In₂Ti₅N₄ in R3̄m, #166 by r2SCAN meta-GGA → density ρ 6.38 g cm⁻³, signed distance to the hull of all other phases (positive above) 53 meV atom⁻¹, cohesive energy Ec 5.76 eV per atom, total DOS at the Fermi energy 0.44 per eV per atom
ZnSeO3 in Pnma by r2SCAN meta-GGA → formation energy -1.1 eV per atom [lab value: ZnSeO3 (β): formation enthalpy -652.7 kJ/mol, or -1.353 eV/atom (single crystal, 298.15 K, solution calorimetry)]
PrFeSi3 in I4mm, (110) surface by r2SCAN meta-GGA → electron work function 4.1 eV
BP grown in a hydrogen ambient (10^−1 bar, 1100 °C, anion share 0.5) with Be at a doping level of 10^19.65 cm⁻³ and given a post-growth anneal at 700 °C by VASP (PBEsol with hybrid band edges) → base-10 logarithm of the hole concentration per cm³ 19.64, base-10 logarithm of the compensating charge per cubic centimeter 17.46, log₁₀ solid solubility (cm⁻³) 18.90, supersaturation expressed as a chemical potential difference 0.421 eV
AlSb grown in a hydrogen ambient (10^−2.5 bar, 525 °C, anion share 0.5) with Zn at a doping level of 10^18.5 cm⁻³ by our DFT code (r²SCAN) → base-10 logarithm of the hole concentration per cm³ 18.45, log₁₀ solid solubility (cm⁻³) 19.99, supersaturation expressed as a chemical potential difference -0.512 eV
Pr₃Al₄Si₆ in P3̄m1, #164, (101̄2) surface plane by r2SCAN meta-GGA → electron work function 3.7 eV
thallium cadmium triiodide (TlCdI₃) in Pnma, #62, point defect Na_Cd by the study of a defect (r²SCAN+rVV10, against HSE06's band edges, with one trapped carrier's self-interaction removed) → classical capture barrier height in the configuration coordinate diagram 0.54 eV, defect formation energy for a midgap Fermi level, minimized over the allowed atomic chemical potentials 0.53 eV, photon energy at the emission maximum 1.43 eV
HfN/HfO₂ (1.8 nm)/SiO₂ (0.5 nm) with 1 Sr in the cap plane and 3 N in the oxygen plane by DFT (PBEsol) → ideal work of separation 6.79 J/m²